Computed values

Q: What does PET-OMat-S (machine-learned potential) give for Ta<sub>2</sub>Ag in I4/mcm?
A: The bulk modulus B is 190 GPa.

Q: What does MACE-MPA-0 (machine-learned potential) give for RuCoNiGe<sub>6</sub> in C2/m?
A: The Hill-averaged shear modulus G<sub>H</sub> is 32.46 GPa, the Young's modulus (Voigt–Reuss–Hill average) is 89.64 GPa, the highest Γ-point phonon frequency of the simulation cell is 217.9 cm-1 and the total energy with respect to the Imm2-ordered phase is 2.956 meV per atom.

Q: What does DFT-PBEsol give for ThRu<sub>2</sub>Ge<sub>2</sub> in I4/mmm (+0.8% uniaxial deformation along [110]) (remark: without LO-TO splitting)?
A: The top zone-centre optical mode is 289 cm-1.

Task: estimate the MACE-MPA-0 (machine-learned potential) result for HfNb<sub>2</sub>TiC<sub>4</sub> in C2/m (biaxial ε<sub>∥</sub> = -1%, (100) plane).
Answer: atomic volume 11.3 Å3/atom

Task: estimate the HSE06@PBE result for Al<sub>2</sub>TaNbO<sub>8</sub> in Cm (+3% uniaxial deformation along [100]).
Answer: computed VBM–CBM gap 4.91 eV

Q: What does DFT (LDA) give for Al<sub>3</sub>N<sub>2</sub>As in P3m1?
A: The computed VBM–CBM gap is 0.00 eV.

Task: estimate the PET-MAD-S 1.6 (machine-learned potential) result for Al<sub>3</sub>AsSb<sub>2</sub> in I-4m2 (remark: without LO-TO splitting).
Answer: top zone-centre optical mode 350 cm-1

Task: estimate the PBE+D3(BJ) result for InSbSTe<sub>2</sub> in R3m.
Answer: ρ<sub>calc</sub> 6.227 g/cm^3, average distance from each atom to its closest neighbor 2.893 angstrom, unit-cell edge length a 4.127 angstrom, cell parameter along the c axis 28.41 angstrom and mean In-site bond distance (CN = 6) 2.862 angstrom

Task: estimate the DFT-PBEsol result for Fe<sub>3</sub>NiAs<sub>4</sub> in Pm.
Answer: ρ<sub>calc</sub> 8.350 g/cm^3, average distance from each atom to its closest neighbor 2.302 angstrom, unit-cell edge length a 5.214 angstrom, unit cell dimension b 3.434 angstrom, cell parameter along the c axis 5.842 angstrom and β angle of the conventional unit cell 90.23 deg

Q: What does DFT-PBEsol give for In<sub>3</sub>Al<sub>3</sub>AsSb<sub>5</sub> in Pmm2 (biaxial ε<sub>∥</sub> = +1%, (001) plane)?
A: The energy relative to the unstrained structure is 1.343 meV per atom and the direction-averaged in-plane stress σ<sub>ip</sub> (positive for tension) is 0.692 GPa.

Task: estimate the DFT (LDA) result for KIn<sub>2</sub>CP in P4mm (biaxial ε<sub>∥</sub> = -1.5%, (110) plane) (remark: doubtful: it relaxed to a cell whose proportions differ from the given one's by over 8%).
Answer: computed VBM–CBM gap 0.00 eV

Task: estimate the DFT-PBEsol result for triiron aluminide in Fm-3m.
Answer: DOS near E<sub>F</sub> (about ±0.2 eV) 0.862 states/eV per atom, Fermi-surface average of v<sub>F</sub> 2.500 10⁵ m/s, spin polarisation in the vicinity of the Fermi level -37.23 % and maximum local spin moment 2.337 Bohr magnetons
Experiment gives it an ordered moment of 2.14 μB (ordered bcc, for Fe, Fe site with eight Fe neighbours).

Task: estimate the DFT-PBEsol result for Li2TaNbO6 in R3 (+1.5% biaxial strain in the (10-10) plane).
Answer: energy relative to the unstrained structure 1.838 meV per atom and direction-averaged in-plane stress σ<sub>ip</sub> (positive for tension) 2.068 GPa

Task: estimate the SevenNet-0 (machine-learned potential) result for PbSi<sub>3</sub>Ge<sub>4</sub> in P3m1.
Answer: formation energy per atom 0.10 eV/atom

Q: What does optB88-vdW give for Al<sub>3</sub>B<sub>5</sub>N<sub>4</sub>As<sub>4</sub> in Cm (at the lattice parameters of Al<sub>3</sub>B<sub>5</sub>N<sub>4</sub>P<sub>4</sub>)?
A: The computed VBM–CBM gap is 0.00 eV.

Task: estimate the DFT-PBEsol result for TaW in Cmmm (-0.75% uniaxial deformation along [001]).
Answer: DOS near E<sub>F</sub> (about ±0.2 eV) 0.746 states/eV per atom, Fermi-surface average of v<sub>F</sub> 6.390 10⁵ m/s, energy relative to the unstrained structure 0.673 meV per atom and uniaxial stress (tension positive) -1.745 GPa